ordered AlP$_{0.5}$Sb$_{0.5}$ [R3m], at p = 2 GPa / GGA-PBEsol / CBM effective mass 0.33 mₑ
CoIr [R-3m], +1.2% axial strain in the [0001] direction / GGA-PBEsol / density of states within about 0.4 eV of the Fermi energy 1.232 states/eV per atom / maximum site-projected spin moment 1.644 μB / energy relative to the unstrained structure 2.599 meV atom⁻¹ / uniaxial stress σ (positive in tension) 6.054 GPa
ordered Sn$_{0.25}$Ge$_{0.75}$O$_2$ [Immm] / MACE-MPA-0 (machine-learned potential) / formation energy from the elements -1.76 eV/atom
GaBNP [P3m1] / GGA-PBEsol / average volume per atom 11.7 Å³ per atom
TaNbN2 [P-6] / GGA-PBE (remark: doubtful: it includes the strain energy of another functional's geometry) / formation energy from the elements -1.10 eV/atom
Ni$_6$CoPd [P4/mmm] / GGA-PBE / crystallographic density D$_x$ 9.332 g cm⁻³ / average distance from each atom to its closest neighbor 2.489 angstrom / a 3.590 angstrom / unit-cell edge length c 7.145 angstrom / average Pd-site bond length (12 nearest neighbors) 2.575 angstrom
Ni$_7$Co$_2$Fe$_3$ [Pmmm], ε$_{biax}$ = -2% in the (001) plane / MACE-MPA-0 (machine-learned potential) / energy relative to the unstrained structure 8.125 meV atom⁻¹ / average in-plane normal stress (+ tensile, − compressive) -6.125 GPa
Cd$_2$AsI [P3m1] / PET-OMat-S+D3(BJ) (machine-learned potential) / C$_{44}$ 3.76 GPa / Poisson's ratio (Hill) 0.357 / aggregate compressional wave velocity V$_P$ 2.711 km/s / transverse wave speed c$_T$ in a polycrystalline solid 1.280 km/s / Debye characteristic temperature from elastic data 133.3 K
ordered Hf$_{0.25}$Zr$_{0.75}$O$_2$ [P-4m2], uniaxial strain ∥ [110]: -3%, transverse dimensions constant / GGA-PBEsol / average distance from each atom to its closest neighbor 2.059 angstrom / shortest O–neighbor distance in the first coordination shell 2.054 angstrom / maximum distance from O to its first-shell neighbors 2.061 angstrom
Sn$_2$ScKO$_6$ [Pmm2], ε$_{biax}$ = +1.5% in the (010) plane / GGA-PBE / maximum distance from Sn to its first-shell neighbors 2.130 angstrom / out-of-plane strain normal to (010) -0.812 %
lanthanum yttrium oxide [C2/m], ε$_{biax}$ = -1% in the (001) plane / GGA-PBEsol / average volume per atom 14.5 Å³ per atom
GaScCu$_2$O$_4$ [P-3m1] / r²SCAN / G$_{VRH}$ 53.30 GPa / E$_{Hill}$ 143.7 GPa / C$_{11}$ 225.4 GPa / C$_{12}$ 83.47 GPa / C$_{13}$ 107.4 GPa
GeTe, sheet, +1% biaxial strain in its plane / WC / ionization potential (IP) 4.34 eV
simple cubic tin / GGA-PBE / density of states within about 0.4 eV of the Fermi energy 0.581 states/eV per atom / highest Γ-point phonon frequency of the simulation cell 110.5 cm⁻¹
SnTiSr$_2$O$_6$ [P4/mmm] / MACE-MPA-0 (machine-learned potential) / average volume per atom 13.0 Å³ per atom
cubic TiSnO$_3$ / GGA-PBE / average volume per atom 12.3 Å³ per atom
vacancy-ordered double perovskite rubidium hexabromostannate [Fm-3m], ε$_{biax}$ = +3% in the (110) plane / PBE0@PBE / calculated smallest direct gap 3.014 eV
Ti$_3$SrBa$_2$O$_9$ [Cm], ε$_{biax}$ = +1% in the (001) plane / GGA-PBE / calculated smallest direct gap 2.623 eV
ordered CdS$_{0.5}$Se$_{0.5}$ [P3m1], ε$_{biax}$ = -1.5% in the (0001) plane / GGA-PBEsol / energy relative to the unstrained structure 3.623 meV atom⁻¹ / average in-plane normal stress (+ tensile, − compressive) -1.380 GPa
NiPtFe$_2$ [R3m] / MACE-MPA-0 (machine-learned potential) / average volume per atom 13.0 Å³ per atom
VNaO$_2$S [P4/mmm] / GGA-PBEsol (remark: without LO-TO splitting) / highest phonon wavenumber at q = 0 (without LO–TO splitting) 461 cm⁻¹
HfW2Ti5C8 [C2/m] / PET-OMat-S (machine-learned potential) (remark: without LO-TO splitting) / highest phonon wavenumber at q = 0 (without LO–TO splitting) 731 cm⁻¹
CrCd$_2$Ge$_2$ [Imm2] / PET-OMat-S (machine-learned potential) / formation energy from the elements 0.37 eV/atom
ordered Ge$_{0.125}$Si$_{0.875}$C [R3m], uniaxial strain ∥ [0001]: -3%, transverse dimensions constant / GFN1-xTB (tight binding) / directionally averaged hole effective mass (harmonic mean) 0.780 mₑ